DFT results

hybrid DFT (HSE06) predicts that a Si_Ge center (next to 6 Os and 3 Sc) in ScOsGe (P-62m, #189) (1 out of 9) has an electronic density of states near the Fermi level (within about 0.4 eV) of 0.144 states/eV per atom. PET-OMAD-S (machine-learned potential) gives a (100) slab of dilithium cyanamide (Li2CN2) (I4/mmm, #139) (d_slab = 7.3 Å) a surface formation energy of 0.4 J m⁻². AM05 predicts that the (100) surface of β-RbCrCl3 (C2/m) (12.0 Å film) (remark: not the ground state) has a valence band maximum below the vacuum level of 3.3 eV. hybrid DFT (HSE06) predicts that a neutral V_Ru center (site 4 of 4) in Nb3Ru7Ir2 (P-4m2, #115) (48-atom supercell, referenced to the pure elements) (remark: doubtful: it includes the strain energy of another functional's geometry) has a formation energy of 2.7 eV. DFT (r2SCAN) predicts that Ti4Ag5Au (Amm2, #38) (remark: doubtful: the cell and its end members may not have kept one structure) has an energy of mixing ΔE_mix (reference states: Ti2Au3 and Ti2Ag3, both in space group I4/mmm) of -5.078 meV/atom. DFT (LDA) gives a (10-10) slab of CaMg3 (P6_3/mmc, #194) (d_slab = 11.7 Å) (remark: doubtful: it includes the strain energy of another functional's geometry) a surface formation energy of 0.7 J m⁻². DFT (r2SCAN) predicts that a neutral V_La center in LaSeCl (Pnma, #62) (24-atom supercell, referenced to the pure elements) has a formation energy of 9.0 eV. MS1 gives a free-standing 2D crystal of WMo2O8 (P-3m1, #164) (2L) a calculated VBM–CBM gap of 0.0 eV. rVV10 gives Bi substituting for S (next to 3 Mo) in WMoS4 (P-6m2) (1 in 16) a total spin magnetic moment of the cell of 0.938 μ_B and a maximum atom-resolved spin moment of 0.160 μ_B. hybrid DFT (HSE06) predicts that a Sb_Se center in B4 magnesium selenide (1 out of 24) (remark: doubtful: it includes the strain energy of another functional's geometry) has an energy of substitution of 3.6 eV. DFT (r2SCAN) gives an In_Cd center (next to 4 S) in CdZn2S2Se (Cm, #8) (1 out of 6) a lattice parameter along the a axis of 6.899 Å, a b of 3.983 Å, a lattice parameter c of 19.98 Å, a mean dopant–neighbour distance over the 4 closest atoms of 2.575 Å and a volume change per atom of 1.027 %. PBEsol+U gives U2SiGeO8 (I-4, #82) a magnetic moment of 0.3 μ_B/atom.